{"compound": "TiTa₂O₆", "space_group": "P4₂/mnm, tetragonal", "method": "r²SCAN+U, quasi-harmonic to first order", "mean linear thermal expansion at 300 K by r2SCAN+U [10⁻⁶/K]": 3.0, "mean linear thermal expansion from 300 to 1000 K by r2SCAN+U [10⁻⁶/K]": 3.9, "mean Grüneisen parameter at 300 K by r2SCAN+U": 0.66, "thermal pressure coefficient at 300 K by r2SCAN+U [MPa/K]": 1.78}
{"compound": "Ca2CrNbO6", "space_group": "P21/c", "method": "r²SCAN+U, quasi-harmonic to first order", "mean linear thermal expansion at 300 K by r2SCAN+U [10⁻⁶/K]": 8.0, "mean linear thermal expansion from 300 to 1000 K by r2SCAN+U [10⁻⁶/K]": 9.4, "mean Grüneisen parameter at 300 K by r2SCAN+U": 1.54, "thermal pressure coefficient at 300 K by r2SCAN+U [MPa/K]": 4.26}